Simulation summary

indium dangling bond with two P neighbours and one O neighbour plus an added H atom, near a HfO2/InP(001) (In-terminated) interface, in the InP layer, 1.0 Å from its lower cation-terminated (001) boundary with HfO2 (interface 2)
functional: HISS
remark: one site in one model; the carrier is trapped on other atoms nearby; a lower structure may be missing; a form with H as a separate proton is probably lower; not checked against measurements
binding energy Eb referenced to an isolated H atom, positive for a bound state, with the defect charge unchanged at 0: 2.55 eV

a-Ga2O3, O atom (bonded to 3 Ga; 3.91 Å from the defect) at interstitial H (charge -1; as a hydroxyl; nearest metals Ga at 2.5 Å, Ga at 2.5 Å, Ga at 2.8 Å, Ga at 2.9 Å and Ga at 3.1 Å)
functional: HSE06 on r²SCAN geometries
remark: such values missed their lab check; a learned potential made the glass; metals trap two of the electrons
¹⁷O QCC (C_Q): 3.91 MHz

InGaZnO4 (amorphous, quench rate = 270 K/ps), O vacancy holding one H (charge 0; as H on metal; the missing O was bonded to 2 In and 2 Zn; nearest metals Zn at 1.7 Å, Zn at 1.8 Å, Ga at 2.7 Å, In at 2.7 Å and Ga at 3.3 Å)
functional: LAK on r²SCAN geometries
remark: not checked against measurements; a learned potential made the glass; it may ionize in a larger cell; this form is never the stable one in HSE06
standard deviation of the full EPR spectrum due to In, Ga and H hyperfine splittings: 722.2 mT
second-moment width √M2 of the full In, Ga and H ESR hyperfine envelope omitting the nucleus with the largest share of M2: 14.9 mT
fractional spin participation ratio in a supercell of approximately 170 atoms: 0.032

α-cristobalite SiO2(101) with a single-silanol density of 4.9 nm⁻², gain peak (mostly the O-H stretch of hydrogen-bonded OH bonded to Si) in the infrared difference spectrum (after less before, reacting groups only, field normal to the surface, 20 cm-1 line width) of the step O-H* + HfCp2Cl2 → O-Hf(C5H5)2Cl* + HCl, A_cell = 1.6 nm²
functional: r²SCAN+rVV10
remark: not checked against measurements; the product may have lower forms
gain in integrated IR intensity per cell, taken as that of one line of matching height: 160 km/mol

MgSiO3 (amorphous), reaction Si-O + HCl → Si-Cl + H-O of one molecule with one Si-O bond, local environment of one typical 1.73 Å bond: 4 O around the attacked Si, 2 Si and 1 Mg around the leaving O, whose remaining bonds make 120° and 132° with that bond
functional: r²SCAN+rVV10
remark: this method missed its lab check on reaction energies; a learned potential made the glass; other bonds change too; the search is unsure in glasses with a metal; the molecule falls apart with no barrier
ΔGr (T = 25 °C, pi = 1 bar for every gas): 1.42 eV
ΔGr (T = 400 °C, pi = 1 bar for every gas): 2.02 eV
ΔGr (T = 900 °C, pi = 1 bar for every gas): 2.79 eV

amorphous indium gallium oxide with an atomic In:Ga ratio of 1:1, O atom (bonded to 2 In and 1 Ga; 2.83 Å from the defect) at an O vacancy with one H 4.3 Å away (charge -1; as H on metal; the missing O was bonded to 1 In and 2 Ga; the metals nearest to the vacant site are Ga at 1.6 Å, Ga at 1.7 Å, In at 1.8 Å, Ga at 2.7 Å and Ga at 4.2 Å)
functional: r2SCAN meta-GGA
remark: not checked against measurements; a learned potential made the glass; metals trap two of the electrons, and in HSE06 such forms are almost never as stable as charge +1; without the cell's charged background, about 0.2 eV higher per unit of positive charge; with the core hole its sign may differ
O 1s binding energy shift in the initial-state approximation, relative to the O mean in the pristine film: -0.24 eV
O 1s BE shift (initial state only, same atom, defective minus pristine): -0.13 eV

amorphous InGaZnO4 with an amorphous SiO2 overlayer (model #2), In atom (bonded to 5 O at 2.09 to 2.36 Å and 1 H at 2.12 Å; bonded to the added H; 0.4 Å into the amorphous InGaZnO4 from the interface) at an O vacancy with added H (charge +1; 1.0 Å into the amorphous InGaZnO4 from the interface) in a stack
functional: HSE06 ΔSCF
remark: atoms' shifts narrowly missed their lab check; one small model of the interface; includes a wider rearrangement of the stack
In 3d BE shift vs. the same atom without the defect: 0.84 eV

CuAl2 (copper dialuminide) in I4/mcm, vacancy-mediated migration of Ca, substitutional on the Al site, paired with V_Al
functional: optB86b-vdW on r²SCAN geometries
remark: the same calculation in r2SCAN missed its lab check; an upper bound
Ea for diffusion at constant cv: 0.44 eV

m-hafnia, N–Cu defect pair (N_{O}–Cu_{i}), charge +1, spin 1/2, on the O site with 3 Hf at a mean 2.08 Å, about C1 symmetry, nucleus: Hf with 6 O at 2.03 to 2.31 Å and 1 N at 2.09 Å, 3.19 Å from the atom with the most spin
functional: DD-PBE0 on HSE06 geometries
spin density integrated over the atom's Voronoi cell: 0.005 electrons

zircon (ZrSiO4), N–Y defect pair (N_{O}–Y_{Zr}), charge-state-specific ground-state geometry
functional: r2SCAN meta-GGA
remark: the pair may not be bound; not checked against measurements
lowest eigenvalue of the elastic dipole tensor in charge state -2, with the Fermi level at the VBM (positive for lattice expansion): 15.9 eV
intermediate principal value of the elastic dipole tensor (positive = expansive) for charge state -2, Fermi level at the VBM: 16.1 eV
highest elastic dipole principal value for the defect with charge -2, Fermi level at the top of the valence band (expansion positive): 22.0 eV

reaction of HF2⁻(aq) with the low-k SiOCH model cluster Si(OH)3-CH3 that cleaves the Si–C bond, explicit solvation by 2 further H2O, 1 mol dm⁻³ etchant, by an associative mechanism
functional: ωB97M-V/SMD//B3LYP-D4
remark: this method missed its lab check; the change with temperature is unreliable
ΔG‡ at 80 °C (maximum rise in G from the reactants or any prior minimum): 159.3 kJ mol⁻¹
lg(k/s⁻¹) per bond from Eyring theory at 80 °C and c(etchant) = 1 mol/L: -10.7

the reaction Al(CH3)3* → Al(CH3)2* + CH3* on Ru(0001) precovered with 2.5 acac per nm², 1.59 nm² cell, acac: acetylacetonate
functional: optB88-vdW//rev-vdW-DF2
remark: the same calculation in rev-vdW-DF2 missed its lab check on clean surfaces' barriers; an adsorbed state may be short-lived; the barrier may be too low, as DFT didn't follow the whole path; the saddle is mainly another motion than the bond's breaking
ETS − EIS, with the adsorbed reactant as initial state: 0.38 eV

wurtzite ZnO in P63mc, Ag on Zn's site next to a vacancy of O, charge +2, spin 1/2, about Cs symmetry, nucleus: O with 3 Zn at 1.98 to 2.01 Å and 1 Ag at 2.13 Å, 2.13 Å from the atom with the most spin
functional: HSE06 hybrid DFT
principal component of A(¹⁷O) with the smallest absolute value: -14.5 MHz
¹⁷O A-tensor eigenvalue of intermediate magnitude: -14.8 MHz
largest-magnitude principal value of the ¹⁷O hyperfine tensor: -143 MHz
core-polarization contribution to the ¹⁷O isotropic hyperfine coupling constant: 37.0 MHz

4H-silicon carbide, substitutional Pt on the Si site (Pt_{Si}), 4H polytype, charge state 0, S = 1, hexagonal Si site, approximately Cs symmetry
functional: DD-PBE0 on HSE06 geometries
remark: the ground state is unsure
N↑ − N↓ summed over all C atoms: 1.07 electrons
N↑ − N↓ summed over all Pt atoms: 0.64 electrons
N↑ − N↓ summed over all Si atoms: 0.29 electrons

monoclinic zirconium dioxide, substitutional Ni on the Zr site (Ni_{Zr}), total spin moment of 1 μB in the +1 charge state and 2 μB in the 0 charge state
functional: r2SCAN meta-GGA
remark: the same atoms are lower as another defect; the spin is unsure; a lower electronic state was found; such barriers missed their lab check, and real ones can be far lower
Marcus activation energy for electron capture by the defect in charge state +1: 2.00 eV

clean (0001) facet of hexagonal La2O3, band of the symmetric C-H stretch of CH3 bonded to N (one mode per cell) at the reacting site after the step SiMe3(NMe2) → SiMe3* + NMe2*, A_cell = 1.2 nm²
functional: GGA-PBEsol
remark: not checked against measurements; the product may have lower forms
integrated IR absorption intensity per cell, polarised along the surface normal: 30 km/mol

Ge(110) surface with each topmost Ge atom bonded to one F atom, etch step (*Ge)(*GeF)2GeF + H2O(g) → (*Ge)(*GeF)GeF(OH) + *GeHF (H2O breaking the Ge-Ge chain bond), 1.36 nm² slab model
functional: rev-vdW-DF2//r²SCAN+rVV10
remark: not checked against measurements
E_ads = E(surface + reactant) − E(surface) − E(reactant): -0.55 eV
energy change on forming the product from the separated reactants: 0.44 eV

O-deficient site (V_O) with added S close to the a-HfO2/a-InGa3Zn2O8 interface, 0.7 Å into the a-InGa3Zn2O8 from interface 1
functional: HISS
remark: one site in one model; a nearby site is lower; a lower state of another sort isn't counted; a lower structure may be missing; includes a wider rearrangement of the stack; an unsure charge correction; not checked against measurements
binding energy of S relative to a free S atom (positive if bound), Fermi level at the VBM of amorphous InGa3Zn2O8: 15.31 eV
S binding energy with EF at midgap of a-InGa3Zn2O8 (free-atom reference, positive = bound): 7.69 eV

gaseous Fe(dmbd)(CO)3, name: tricarbonyl(2,3-dimethylbutadiene)iron
functional: binary-encounter-Bethe (BEB) theory on Hartree-Fock orbitals with an ωB97M-V threshold
remark: not checked against measurements; its ionization threshold is unsure
total electron-impact ionization cross section Q_ion(8 eV): 0.0342 Å²
total electron-impact ionization cross section Q_ion(10 eV): 0.449 Å²
total electron-impact ionization cross section Q_ion(12 eV): 1.09 Å²
total electron-impact ionization cross section Q_ion(15 eV): 2.45 Å²
total electron-impact ionization cross section Q_ion(20 eV): 6.36 Å²
total electron-impact ionization cross section Q_ion(30 eV): 13.9 Å²

vertically stacked bilayer of SnSSe over PtSe2 (SnSSe ordered S-Sn-Se from below) in AbC CbA stacking, stacking listed bottom to top, anions in uppercase, layers strained to a common in-plane lattice constant
functional: rev-vdW-DF2
remark: not checked against measurements; rough, as the gap is nearly or fully closed
electrostatic potential offset between vacuum plateaus (top minus bottom): 322.5 mV

additional O atom in a-Ru80P20, in one cell, at the highest saddle of the easiest endless path, with nearby atoms Ru 1.99, Ru 2.02, Ru 2.03, Ru 2.20, Ru 2.32 Å away, without zero-point energy
functional: PBEsol on rescaled r²SCAN geometries
remark: not checked against measurements; for H in metallic glasses such barriers are mostly above the measured ones; a learned potential made the glass
energy barrier to permeation per permeating atom measured from gas-phase O2 (S = 1): 0.69 eV
activation energy for diffusion Qd: 1.29 eV

amorphous In-Zn oxide (In:Zn = 1:2), O atom (of a hydroxyl; neighbours Zn at 2.05 Å (which has 5 O), In at 2.17 Å (6 O), Zn at 2.38 Å (5 O); H at 0.966 Å; 0.97 Å from the defect) at interstitial H (charge -1; as a hydroxyl; nearest metals Zn at 2.5 Å, In at 2.8 Å, Zn at 2.9 Å, Zn at 3.1 Å and In at 3.1 Å)
functional: HSE06 on r²SCAN geometries
remark: such values missed their lab check; a learned potential made the glass; it may ionize in a larger cell; metals trap two of the electrons, and in HSE06 such forms are almost never as stable as charge +1
¹⁷O QCC (C_Q): -7.24 MHz
ηQ: 0.23

hydroxylated anatase TiO2(001) with 4.7 terminal OH/nm², reaction OH* + tBuOH → OtBu* + H2O (surface group's replacement), lateral cell area of 1.28 nm²
functional: r²SCAN+rVV10
product-state bond length of the newly formed Ti–O bond: 1.81 Å

diamond (carbon), Mg–C defect pair (Mg_{C}–C_{i}), charge -1, spin 1/2, about Cs symmetry, nucleus: C with 3 C at 1.34 to 1.41 Å, part of the defect and with the most spin
functional: r²SCAN on HSE06 geometries
spin density integrated over the atom's Voronoi cell: 0.668 electrons